Relaxed structures from a DFT study of Ge on As's site at the Ga core of the perfect 60° dislocation in GaAs (F-43m)

They can include metastable forms and reference structures, such as a clean host or a free molecule. Learned potentials proposed many of the starting structures, and made any amorphous part.

The defect in the dipole's cell (As287Ga288Ge, charge +1), relaxed in r2SCAN:
576
Lattice="18.9511 -19.7375 -0.8986 22.6495 19.7375 0.508 0 0 16.0337" pbc="T T T"
As 24.837 -0.419 -0.221
As 23.021 -3.702 0.006
Ga 18.339 -2.875 -0.01
Ga 25.334 -2.86 -0.004
Ga 23.187 -6.167 0.136
As 16.096 -3.748 0.08
As 20.642 -16.859 0.21
Ga 23.022 -16.023 0.205
As 23.19 -13.557 0.236
As 25.609 -10.273 0.229
Ga 20.932 -9.45 0.221
As 20.877 -6.988 0.159
As 27.961 -6.919 0.201
Ga 16.271 -6.19 0.22
As 30.338 -3.445 0.179
Ga 16.119 -16.038 0.268
As 16.278 -13.581 0.33
Ga 25.555 -12.762 0.251
Ga 18.581 -12.74 0.266
As 18.626 -10.283 0.267
Ga 27.957 -9.434 0.269
Ga 30.306 -5.986 0.273
Ga 14.071 -9.478 0.386
As 14.013 -7.055 0.388
Ga 11.644 -3.011 0.41
As 11.136 -0.638 0.382
As 11.786 -10.287 0.516
Ga 32.86 -2.744 0.491
Ga 9.475 -6.365 0.621
As 7.162 -7.047 0.727
As 9.47 -3.983 0.748
As 40.423 -0.435 0.664
As 33.505 -0.318 0.733
Ga 35.905 0.438 0.693
As 36.461 2.865 0.84
Ga 5.17 -2.853 0.878
Ga 1.192 0.441 1.047
Ga 32.141 3.969 1.007
Ga 34.444 7.044 0.964
As 5.706 -0.437 1.073
Ga 8.13 0.337 1.067
As 8.82 2.747 1.138
As 32.131 6.358 1.069
As 29.904 3.107 1.151
As 11.315 6.004 1.25
Ga 27.564 7.074 1.245
Ga 29.815 10.282 1.167
Ga 11.357 3.455 1.265
Ga 13.652 6.924 1.327
As 13.658 9.443 1.275
As 27.522 9.496 1.262
Ga 16.002 10.271 1.349
Ga 25.331 13.59 1.341
Ga 25.455 3.744 1.414
As 18.407 6.151 1.41
As 25.312 6.191 1.362
Ga 20.714 6.979 1.406
As 20.67 9.442 1.377
Ga 22.974 10.28 1.352
As 23.028 12.739 1.381
As 16.064 12.759 1.354
Ga 18.422 13.556 1.396
As 25.504 16.043 1.422
As 14.445 -0.537 1.544
As 16.254 2.836 1.464
As 23.215 2.858 1.513
Ga 18.56 3.685 1.495
As 18.62 16.022 1.458
Ga 20.991 16.863 1.465
Ga 16.678 0.389 1.667
Ga 23.628 0.415 1.729
As 21.363 -0.437 1.752
As 28.267 -0.365 1.779
As 19.519 -3.712 2.017
Ga 21.802 -2.879 1.978
As 26.611 -3.654 2.053
Ga 14.931 -2.921 2.065
Ga 28.962 -2.764 2.115
Ga 30.264 0.889 2.056
Ga 19.533 -16.022 2.222
Ga 22.041 -12.731 2.24
As 22.096 -10.266 2.228
Ga 24.428 -9.449 2.222
As 17.422 -7.01 2.225
As 24.393 -6.974 2.157
Ga 19.703 -6.168 2.154
Ga 26.723 -6.131 2.18
As 17.199 -16.884 2.261
As 19.711 -13.563 2.264
Ga 15.181 -12.73 2.346
As 29.12 -10.318 2.292
Ga 17.486 -9.458 2.275
As 31.479 -6.893 2.307
As 15.201 -10.294 2.376
Ga 12.872 -6.262 2.409
As 12.746 -3.849 2.395
Ga 10.64 -9.52 2.542
Ga 33.853 -6.122 2.453
As 34.014 -3.637 2.502
As 10.614 -7.121 2.599
Ga 36.446 -2.864 2.568
As 36.969 -0.432 2.688
Ga 39.346 0.418 2.678
Ga 6.074 -6.205 2.755
Ga 8.46 -3.088 2.792
Ga 32.567 0.721 2.778
As 6.159 -3.774 2.858
Ga 35.458 3.787 2.86
As 35.54 6.21 2.948
As 2.268 -0.413 3.046
As 33.169 3.08 2.983
As 9.045 -0.722 3.094
Ga 4.645 0.44 3.075
As 5.202 2.866 3.107
Ga 7.651 3.625 3.136
Ga 30.996 7.115 3.094
Ga 28.768 3.899 3.171
As 7.76 6.115 3.161
As 28.717 6.309 3.234
Ga 10.14 6.894 3.233
As 30.965 9.517 3.15
As 12.668 2.709 3.309
Ga 12.491 10.318 3.259
Ga 26.394 10.305 3.281
As 26.426 12.743 3.33
Ga 13.147 0.242 3.427
As 26.602 2.908 3.428
Ga 14.99 3.638 3.424
As 14.88 6.122 3.355
As 21.883 6.157 3.417
Ga 17.208 6.965 3.4
Ga 24.163 7.007 3.368
As 17.18 9.442 3.362
As 24.112 9.458 3.352
Ga 19.509 10.262 3.381
As 19.572 12.729 3.398
Ga 21.899 13.564 3.393
Ga 24.431 16.891 3.44
As 19.768 2.857 3.526
Ga 22.047 3.699 3.499
As 22.098 16.024 3.46
As 17.897 -0.442 3.719
Ga 20.163 0.409 3.715
Ga 27.057 0.487 3.727
As 24.827 -0.432 3.779
As 23.019 -3.705 4.015
Ga 18.338 -2.876 3.998
Ga 25.333 -2.869 4.014
Ga 23.188 -6.169 4.144
As 16.096 -3.749 4.088
As 20.643 -16.859 4.219
Ga 23.023 -16.023 4.214
As 23.191 -13.556 4.244
As 25.61 -10.272 4.237
Ga 20.932 -9.45 4.229
As 20.877 -6.988 4.167
As 27.962 -6.919 4.211
Ga 16.27 -6.191 4.228
As 30.341 -3.441 4.197
Ga 16.117 -16.038 4.275
As 16.276 -13.582 4.337
Ga 25.556 -12.762 4.259
Ga 18.58 -12.74 4.274
As 18.626 -10.283 4.275
Ga 27.958 -9.436 4.277
Ga 30.306 -5.993 4.279
Ga 14.07 -9.48 4.394
As 14.012 -7.057 4.396
Ga 11.643 -3.012 4.418
As 11.136 -0.639 4.389
As 11.786 -10.289 4.523
Ga 32.875 -2.744 4.501
Ga 9.475 -6.366 4.63
As 7.162 -7.048 4.736
As 40.425 -0.436 4.673
As 33.499 -0.32 4.745
Ga 35.905 0.439 4.701
As 9.47 -3.984 4.756
As 36.456 2.865 4.848
Ga 5.17 -2.853 4.886
Ga 32.139 3.965 5.018
Ga 34.443 7.042 4.972
As 5.706 -0.437 5.081
Ga 8.13 0.337 5.076
Ga 1.194 0.442 5.056
As 8.82 2.747 5.146
As 32.13 6.354 5.076
As 29.902 3.109 5.165
Ga 29.815 10.281 5.176
Ga 11.357 3.455 5.274
As 11.316 6.003 5.258
Ga 13.653 6.923 5.336
Ga 27.564 7.072 5.255
As 13.659 9.441 5.284
As 27.522 9.494 5.27
Ga 25.331 13.59 5.35
Ga 25.458 3.735 5.429
As 18.406 6.151 5.418
As 25.314 6.183 5.367
Ga 20.713 6.979 5.415
As 20.669 9.443 5.386
Ga 16.003 10.27 5.357
Ga 22.973 10.281 5.362
As 23.028 12.74 5.39
As 16.065 12.758 5.362
Ga 18.423 13.555 5.405
As 25.504 16.043 5.431
As 16.254 2.835 5.472
As 23.216 2.856 5.52
Ga 18.559 3.685 5.504
As 18.621 16.021 5.466
Ga 20.993 16.863 5.474
As 14.443 -0.537 5.553
Ga 16.676 0.388 5.676
Ga 23.63 0.414 5.743
As 21.365 -0.438 5.758
As 28.275 -0.364 5.783
As 19.52 -3.712 6.026
Ga 21.802 -2.88 5.989
As 26.608 -3.656 6.069
Ga 14.93 -2.921 6.073
Ga 28.958 -2.774 6.13
Ga 30.267 0.897 6.078
Ga 19.532 -16.023 6.229
Ga 22.041 -12.732 6.248
As 22.096 -10.266 6.236
Ga 24.428 -9.45 6.231
As 17.422 -7.01 6.233
As 24.393 -6.974 6.166
Ga 19.704 -6.169 6.163
Ga 26.723 -6.135 6.192
As 17.197 -16.884 6.268
As 19.71 -13.563 6.272
As 29.12 -10.318 6.301
Ga 17.486 -9.458 6.284
As 31.479 -6.892 6.315
Ga 15.181 -12.73 6.354
As 15.201 -10.294 6.384
Ga 12.872 -6.262 6.417
As 12.745 -3.849 6.403
Ga 10.64 -9.521 6.55
Ga 33.855 -6.125 6.462
As 34.016 -3.639 6.514
As 10.614 -7.122 6.607
Ga 36.448 -2.865 6.576
As 36.967 -0.432 6.696
Ga 39.345 0.418 6.685
Ga 6.074 -6.205 6.763
Ga 8.46 -3.089 6.801
Ga 32.57 0.724 6.795
As 6.159 -3.774 6.867
Ga 35.459 3.787 6.87
As 33.17 3.082 6.994
As 35.54 6.21 6.956
As 9.045 -0.722 7.103
As 2.269 -0.413 7.056
Ga 4.646 0.44 7.084
As 5.203 2.866 7.115
Ga 7.652 3.625 7.145
Ga 30.996 7.113 7.103
Ga 28.767 3.899 7.191
As 7.76 6.115 7.169
As 28.717 6.308 7.244
Ga 10.14 6.893 7.242
As 30.965 9.515 7.158
As 12.668 2.708 7.317
Ga 12.491 10.318 7.266
Ga 26.394 10.304 7.29
As 26.426 12.742 7.338
Ga 13.146 0.242 7.436
As 26.602 2.905 7.442
Ga 14.99 3.636 7.433
As 14.88 6.12 7.364
As 21.884 6.156 7.425
Ga 17.208 6.964 7.409
Ga 24.165 7.002 7.375
As 17.181 9.442 7.371
As 24.113 9.454 7.358
Ga 19.509 10.262 7.39
As 19.573 12.729 7.407
Ga 21.9 13.565 7.403
Ga 24.431 16.891 7.448
As 19.77 2.856 7.533
Ga 22.05 3.698 7.511
As 22.098 16.025 7.47
As 17.896 -0.442 7.725
Ga 20.162 0.408 7.722
Ga 27.057 0.485 7.74
As 24.826 -0.433 7.789
As 23.019 -3.705 8.025
Ga 18.338 -2.876 8.007
Ga 25.332 -2.869 8.032
As 16.096 -3.749 8.096
As 20.642 -16.859 8.227
Ga 23.022 -16.023 8.222
As 25.609 -10.272 8.246
Ga 20.932 -9.451 8.237
As 20.877 -6.988 8.176
As 27.961 -6.92 8.222
Ga 16.27 -6.191 8.236
Ga 23.188 -6.169 8.155
As 30.34 -3.441 8.207
Ga 16.117 -16.038 8.283
As 16.276 -13.582 8.346
As 23.19 -13.556 8.253
Ga 25.555 -12.762 8.267
Ga 18.58 -12.741 8.282
As 18.626 -10.283 8.284
Ga 27.957 -9.437 8.286
Ga 30.306 -5.995 8.289
Ga 14.07 -9.48 8.402
As 14.012 -7.057 8.404
Ga 11.643 -3.012 8.426
As 11.135 -0.639 8.399
As 11.786 -10.289 8.532
Ga 32.875 -2.744 8.512
Ga 9.475 -6.366 8.637
As 7.162 -7.048 8.744
As 40.423 -0.435 8.682
Ga 35.904 0.438 8.712
As 9.47 -3.984 8.765
As 33.498 -0.32 8.76
Ga 5.17 -2.853 8.895
As 36.457 2.864 8.857
Ga 32.137 3.963 9.031
Ga 34.443 7.041 8.981
As 5.707 -0.438 9.09
Ga 8.131 0.336 9.084
Ga 1.192 0.441 9.064
As 32.13 6.353 9.085
As 8.82 2.746 9.155
As 29.902 3.107 9.181
Ga 29.815 10.281 9.184
Ga 11.357 3.454 9.282
As 11.315 6.003 9.267
Ga 13.653 6.921 9.343
Ga 27.565 7.071 9.267
As 13.66 9.439 9.29
As 27.523 9.494 9.279
As 18.407 6.15 9.427
As 25.315 6.182 9.375
Ga 20.714 6.978 9.424
As 20.67 9.442 9.394
Ga 16.003 10.269 9.366
Ga 22.974 10.279 9.369
As 23.028 12.738 9.398
As 16.065 12.757 9.371
Ga 18.423 13.555 9.413
Ga 25.331 13.589 9.358
As 25.504 16.042 9.439
As 16.255 2.835 9.481
As 23.219 2.855 9.529
Ga 18.56 3.684 9.513
Ga 25.464 3.733 9.451
As 18.621 16.021 9.476
Ga 20.992 16.863 9.482
As 14.445 -0.536 9.561
Ga 16.679 0.389 9.685
As 21.361 -0.439 9.763
As 28.259 -0.363 9.787
Ga 23.626 0.411 9.756
As 19.518 -3.712 10.033
Ga 21.801 -2.88 9.999
As 26.609 -3.655 10.082
Ga 14.931 -2.921 10.081
Ga 28.96 -2.767 10.143
Ga 30.257 0.885 10.082
Ga 19.532 -16.023 10.238
As 22.096 -10.266 10.245
Ga 24.427 -9.45 10.24
As 17.422 -7.01 10.241
As 24.393 -6.975 10.176
Ga 19.703 -6.169 10.171
Ga 26.723 -6.133 10.204
As 17.197 -16.885 10.277
As 19.71 -13.563 10.28
Ga 22.041 -12.732 10.257
As 29.12 -10.319 10.31
Ga 17.486 -9.458 10.292
As 31.48 -6.899 10.321
Ga 15.181 -12.73 10.363
As 15.202 -10.294 10.393
Ga 12.872 -6.261 10.425
As 12.746 -3.849 10.411
Ga 33.853 -6.124 10.469
As 34.014 -3.639 10.525
Ga 10.64 -9.52 10.558
As 10.614 -7.121 10.616
Ga 36.445 -2.865 10.585
As 36.965 -0.431 10.707
Ga 39.343 0.418 10.694
Ga 6.074 -6.206 10.771
Ga 8.46 -3.089 10.809
Ga 32.559 0.724 10.811
As 6.159 -3.775 10.875
Ga 35.459 3.786 10.88
As 33.17 3.082 11.006
As 35.541 6.211 10.965
As 9.045 -0.722 11.111
As 2.268 -0.413 11.063
Ga 4.645 0.439 11.092
As 5.202 2.865 11.124
Ga 30.996 7.114 11.112
Ga 7.651 3.624 11.153
Ga 28.77 3.89 11.216
As 7.76 6.114 11.178
Ga 10.14 6.892 11.25
As 30.965 9.516 11.166
As 12.668 2.708 11.326
As 28.718 6.303 11.253
Ga 12.491 10.314 11.272
Ga 26.395 10.304 11.298
As 26.426 12.742 11.347
Ga 13.147 0.242 11.445
As 26.606 2.885 11.449
Ga 14.99 3.637 11.441
As 14.88 6.121 11.372
As 21.885 6.155 11.433
Ga 17.208 6.964 11.417
Ga 24.166 7.003 11.383
As 17.18 9.442 11.379
As 24.113 9.455 11.366
Ga 19.509 10.262 11.398
As 19.572 12.729 11.415
Ga 21.899 13.564 11.41
As 19.77 2.856 11.542
Ga 22.052 3.696 11.519
As 22.097 16.024 11.478
Ga 24.431 16.89 11.457
As 17.9 -0.441 11.736
Ga 20.168 0.408 11.732
As 24.831 -0.425 11.784
Ga 27.089 0.462 11.809
As 23.018 -3.704 12.032
Ga 18.339 -2.875 12.015
Ga 25.331 -2.863 12.047
As 16.096 -3.747 12.105
As 20.642 -16.86 12.236
Ga 23.022 -16.024 12.231
Ga 20.931 -9.451 12.246
As 20.876 -6.989 12.184
As 27.961 -6.922 12.231
Ga 16.272 -6.189 12.244
Ga 23.186 -6.169 12.163
As 30.337 -3.46 12.22
Ga 16.116 -16.039 12.291
As 23.189 -13.557 12.261
Ga 25.555 -12.763 12.275
Ga 18.58 -12.741 12.29
As 18.626 -10.283 12.292
As 25.609 -10.274 12.254
Ga 27.956 -9.436 12.294
Ga 30.307 -5.995 12.291
As 16.277 -13.582 12.354
Ga 14.074 -9.476 12.411
As 14.014 -7.053 12.413
Ga 11.644 -3.011 12.435
As 11.136 -0.639 12.407
As 11.789 -10.283 12.54
Ga 32.858 -2.743 12.517
Ga 9.476 -6.366 12.646
As 40.423 -0.435 12.689
Ga 35.892 0.437 12.72
As 7.162 -7.048 12.752
As 9.47 -3.984 12.773
As 33.489 -0.318 12.775
Ga 5.17 -2.853 12.903
As 36.458 2.864 12.866
Ga 32.15 3.981 13.042
Ga 34.451 7.05 12.989
As 5.706 -0.437 13.098
Ga 8.13 0.337 13.093
Ga 1.192 0.441 13.072
As 32.138 6.368 13.094
As 8.82 2.747 13.163
As 29.928 3.108 13.192
Ga 29.815 10.281 13.192
Ga 11.357 3.455 13.291
As 11.315 6.004 13.275
Ga 27.566 7.072 13.273
As 13.658 9.442 13.301
As 27.523 9.494 13.287
Ga 25.466 3.733 13.444
As 18.407 6.15 13.435
As 25.315 6.183 13.382
Ga 13.652 6.924 13.352
Ga 20.714 6.978 13.431
As 20.67 9.442 13.403
Ga 16.002 10.27 13.374
Ga 22.974 10.279 13.377
As 23.028 12.739 13.406
As 16.064 12.758 13.379
Ga 18.422 13.556 13.421
Ga 25.331 13.589 13.366
As 25.504 16.043 13.447
As 16.255 2.835 13.489
As 23.221 2.854 13.536
Ga 18.561 3.684 13.521
As 18.62 16.022 13.484
Ga 20.991 16.863 13.49
As 14.445 -0.536 13.57
Ga 16.679 0.389 13.693
As 21.371 -0.435 13.775
Ge 28.3 -0.374 13.785
Ga 23.643 0.408 13.758
As 19.52 -3.71 14.042
Ga 21.803 -2.878 14.006
As 26.614 -3.667 14.082
Ga 14.931 -2.92 14.09
Ga 28.954 -2.708 14.135
Ga 30.268 0.871 14.09
Ga 19.531 -16.024 14.246
Ga 24.423 -9.456 14.248
As 24.386 -6.984 14.183
Ga 19.705 -6.166 14.18
Ga 26.71 -6.134 14.207
As 17.196 -16.885 14.285
As 19.709 -13.565 14.289
Ga 22.039 -12.735 14.265
As 22.092 -10.27 14.253
As 29.12 -10.317 14.318
Ga 17.489 -9.455 14.301
As 17.424 -7.007 14.25
As 31.477 -6.891 14.332
Ga 15.187 -12.723 14.372
As 15.205 -10.288 14.401
Ga 12.872 -6.261 14.434
As 12.746 -3.848 14.42
Ga 33.851 -6.122 14.478
As 34.01 -3.637 14.529
Ga 10.64 -9.519 14.567
As 10.614 -7.12 14.624
Ga 36.442 -2.865 14.593
As 36.965 -0.432 14.711
Ga 39.343 0.417 14.701
Ga 6.074 -6.205 14.78
Ga 8.46 -3.088 14.818
Ga 32.551 0.755 14.825
As 6.159 -3.774 14.883
Ga 35.472 3.802 14.889
As 33.192 3.1 15.013
As 35.548 6.222 14.974
As 9.045 -0.722 15.12
As 2.268 -0.413 15.072
Ga 4.645 0.439 15.1
As 5.202 2.866 15.132
Ga 30.996 7.115 15.12
Ga 7.651 3.625 15.161
Ga 28.76 3.893 15.194
As 7.76 6.115 15.186
As 30.965 9.518 15.176
As 12.668 2.709 15.334
As 28.718 6.305 15.261
Ga 10.14 6.894 15.258
Ga 12.49 10.321 15.283
Ga 26.394 10.305 15.306
Ga 14.99 3.638 15.45
As 14.88 6.122 15.381
As 21.884 6.156 15.441
Ga 17.208 6.965 15.425
Ga 24.165 7.003 15.389
As 17.18 9.442 15.388
As 24.113 9.455 15.375
Ga 19.508 10.262 15.406
As 19.572 12.729 15.423
As 26.426 12.742 15.355
Ga 21.899 13.564 15.419
Ga 13.147 0.242 15.453
As 26.593 2.905 15.462
Ga 22.051 3.697 15.522
As 22.097 16.024 15.486
Ga 24.431 16.891 15.465
As 19.77 2.857 15.55
As 17.9 -0.441 15.744
Ga 20.167 0.409 15.738
Ga 27.089 0.473 15.696
